Simulation summary

When Pt3Ca/SiO2 is calculated with r²SCAN with HSE06 band edges (remark: a learned potential made the glass; doubtful), the hole barrier height is 5.77 eV.
We ran r²SCAN with HSE06 band edges on CdTi on amorphous ZrO2 (remark: a learned potential made the glass; doubtful) and found that its hole barrier height is 4.18 eV.
When Ir/HfO2 is calculated with r²SCAN with HSE06 band edges (remark: a learned potential made the glass; doubtful), the hole barrier height is 3.14 eV.
We ran r²SCAN with HSE06 band edges on NiW/Al2O3 (remark: a learned potential made the glass; doubtful) and found that its hole barrier height is 4.17 eV.
We ran r²SCAN with HSE06 band edges on Ir3Pt/ZrO2 (remark: a learned potential made the glass; doubtful) and found that its hole barrier height is 3.02 eV.
We ran r²SCAN with HSE06 band edges on Co3Pt/SiO2 (remark: a learned potential made the glass; doubtful) and found that its hole barrier height is 4.73 eV.
We ran r²SCAN with HSE06 band edges on HfPd/HfO2 (remark: a learned potential made the glass; doubtful) and found that its hole barrier height is 4.32 eV.
We ran r²SCAN+rVV10 with HSE06 band edges on bcc Nb(110) on top of rhombohedral Bi2Se3(0001) (remark: this method failed a lab check: a barrier's change between two metals on one substrate) and found that its hole barrier height is 0.792 eV.
We ran r²SCAN with HSE06 band edges on WSi3/HfO2 (remark: a learned potential made the glass; doubtful) and found that its hole barrier height is 3.98 eV.
When Hf3Ni/ZrO2 is calculated with r²SCAN with HSE06 band edges (remark: a learned potential made the glass; doubtful), the hole barrier height is 4.21 eV.
We ran r²SCAN with HSE06 band edges on TiV/Al2O3 (remark: a learned potential made the glass; doubtful) and found that its hole barrier height is 4.68 eV.
When the Ag(110)/single-layer PbI2 junction is calculated with r²SCAN+rVV10 with HSE06 band edges (remark: this method failed a lab check: a barrier's change between two contacts, against spectra), the hole barrier height is 2.81 eV.
We ran r²SCAN with HSE06 band edges on Cd3Mo/HfO2 (remark: a learned potential made the glass; doubtful) and found that its hole barrier height is 4.02 eV.
We ran r²SCAN with HSE06 band edges on Re3Zr on amorphous Al2O3 (remark: a learned potential made the glass; doubtful) and found that its hole barrier height is 4.48 eV.
When HfRh on amorphous ZrO2 is calculated with r²SCAN with HSE06 band edges (remark: a learned potential made the glass; doubtful), the hole barrier height is 4.10 eV.
When Au3Si on amorphous ZrO2 is calculated with r²SCAN with HSE06 band edges (remark: a learned potential made the glass; doubtful), the hole barrier height is 3.58 eV.
We ran r²SCAN+rVV10 with HSE06 band edges on C2/c Pd5B2(100) on R-3m Bi2GeTe4(0001) (remark: this method failed a lab check: a barrier's change between two metals on one substrate) and found that its hole barrier height is 0.765 eV.
When La3Ti on amorphous ZrO2 is calculated with r²SCAN with HSE06 band edges (remark: a learned potential made the glass; doubtful), the hole barrier height is 4.33 eV.
We ran r²SCAN with HSE06 band edges on Lu3Hf on amorphous ZrO2 (remark: a learned potential made the glass; doubtful) and found that its hole barrier height is 4.33 eV.
When the graphite/single-layer PbI2 junction is calculated with r²SCAN+rVV10 with HSE06 band edges (remark: this method failed a lab check: a barrier's change between two contacts, against spectra), the hole barrier height is 2.37 eV.
We ran r²SCAN+rVV10 with HSE06 band edges on the VS2/single-layer Bi2Se3 junction (remark: this method failed a lab check: a barrier's change between two contacts, against spectra) and found that its hole barrier height is 0.827 eV.
When GaLa/ZrO2 is calculated with r²SCAN with HSE06 band edges (remark: a learned potential made the glass; doubtful), the hole barrier height is 4.33 eV.
We ran r²SCAN with HSE06 band edges on Ni3Zr/HfO2 (remark: a learned potential made the glass; doubtful) and found that its hole barrier height is 3.94 eV.
When ScY on amorphous HfO2 is calculated with r²SCAN with HSE06 band edges (remark: a learned potential made the glass; doubtful), the hole barrier height is 4.58 eV.
When AuBe/HfO2 is calculated with r²SCAN with HSE06 band edges (remark: a learned potential made the glass; doubtful), the hole barrier height is 4.11 eV.
We ran r²SCAN+rVV10 with HSE06 band edges on tetragonal V8N(110) on top of orthorhombic PdSe2(001) (remark: this method failed a lab check: a barrier's change between two metals on one substrate) and found that its hole barrier height is 0.326 eV.
When Pt3Sb/Al2O3 is calculated with r²SCAN with HSE06 band edges (remark: a learned potential made the glass; doubtful), the hole barrier height is 3.40 eV.
We ran r²SCAN with HSE06 band edges on NiTa/HfO2 (remark: a learned potential made the glass; doubtful) and found that its hole barrier height is 4.00 eV.
When NbNi/SiO2 is calculated with r²SCAN with HSE06 band edges (remark: a learned potential made the glass; doubtful), the hole barrier height is 5.13 eV.
We ran r²SCAN with HSE06 band edges on MoTi/SiO2 (remark: a learned potential made the glass; doubtful) and found that its hole barrier height is 5.37 eV.
When Bi3Co/HfSiO4 is calculated with r²SCAN with HSE06 band edges (remark: a learned potential made the glass; doubtful), the hole barrier height is 4.46 eV.
We ran r²SCAN with HSE06 band edges on CrTi on amorphous Al2O3 (remark: a learned potential made the glass; doubtful) and found that its hole barrier height is 4.67 eV.